First-principles data

InMg₅Si in #123; SCAN+rVV10 (remark: doubtful: the k-mesh, or the interpolation on it, may be too coarse); density of states within about 0.2 eV of the Fermi energy 0.309 states/eV per atom
ordered CdS₀.₆Se₀.₄ in #119, [001] axis strained uniaxially by +2%; DFT (LDA); lowest zone-center optical phonon frequency (negative if imaginary) 28.98 cm^-1
hexagonal La₂O₃; r2SCAN+D3(BJ)-ATM; theoretical band gap 4.23 eV; vs expt.: band gap 5.5 eV
Ag₂CaSiS₄ in #23; DFT (PBEsol); cell volume per atom 20.4 Å3/atom